Computed values

Q: What does r²SCAN+U+rVV10 give for rhombohedral Mg₃MnCl₈ [R3̄m]?
A: The Curie-Weiss temperature θ_CW is -6.6 K.

Task: estimate the r²SCAN+U result for elpasolite K₂NaCrF₆.
Answer: Curie-Weiss temperature θ_CW -1.4 K

Q: What does r²SCAN+U give for triclinic Fr₂CuCr₄O₁₄·2H₂O [P1̄]?
A: The Curie-Weiss temperature θ_CW is 0.12 K.

Task: estimate the r²SCAN+U result for orthorhombic Ba₂VO₄ [Pnma].
Answer: Curie-Weiss temperature θ_CW 1.6 K

Task: estimate the r²SCAN+U result for monoclinic PbCo₂(HPO₄)(PO₄)(OH)·H₂O [P2₁/m].
Answer: Curie-Weiss temperature θ_CW -5.5 K

Task: estimate the r²SCAN+U result for trigonal SrMoAsO₆ [P312].
Answer: Curie-Weiss temperature θ_CW -69 K

Task: estimate the r2SCAN result for rhombohedral Cs₂Co₃FeF₁₂ [R3̄m].
Answer: Curie-Weiss temperature θ_CW -267 K

Task: estimate the r2SCAN result for tetragonal LaFe₂Si₂ [I4/mmm].
Answer: Curie-Weiss temperature θ_CW -586 K

Q: What does r2SCAN give for orthorhombic Sc₆Co₂Sn [Immm]?
A: The Curie-Weiss temperature θ_CW is 21 K.

Task: estimate the r²SCAN+U result for monoclinic CoGa₂F₉ [C2/m].
Answer: Curie-Weiss temperature θ_CW -47 K

Q: What does r²SCAN+U give for trigonal Rb₃Zn₂NiF₉ [P3̄m1]?
A: The Curie-Weiss temperature θ_CW is -9.5 K.

Q: What does r²SCAN+U give for orthorhombic CsGdNiO₃ [Cmcm]?
A: The Curie-Weiss temperature θ_CW is -54 K.

Task: estimate the r²SCAN+U result for orthorhombic NiCO₃ [Pna2₁].
Answer: Curie-Weiss temperature θ_CW -29 K

Task: estimate the r²SCAN+U result for monoclinic Pb₃Cr₂(PO₄)₄ [P2₁/c].
Answer: Curie-Weiss temperature θ_CW -11 K

Q: What does r2SCAN give for trigonal K₂LiMnCl₆ [P3̄m1]?
A: The Curie-Weiss temperature θ_CW is 255 K.

Task: estimate the r²SCAN+rVV10 result for GdHI2 [P63/mmc].
Answer: Curie-Weiss temperature θ_CW -12 K